Computed values

When SnGeS2Te2 (#6) (at 3 GPa) is calculated with rVV10, the D(E) averaged from about 0.2 eV below to about 0.2 eV above EF is 0.479 states/eV per atom.

We ran DFT-PBEsol on Na2AgBiSb2 (#115) (remark: doubtful) and found that its D(E) averaged from about 0.2 eV below to about 0.2 eV above EF is 0.060 states/eV per atom.

When NbMoC (P4/nmm) is calculated with DFT-r2SCAN, the D(E) averaged from about 0.2 eV below to about 0.2 eV above EF is 0.499 states/eV per atom.

We ran DFT-PBE on MnFe2Co (#10) and found that its D(E) averaged from about 0.2 eV below to about 0.2 eV above EF is 1.225 states/eV per atom, its spin polarization near EF is 35.45 % and its largest local magnetic moment (spin contribution) is 2.299 Bohr magnetons.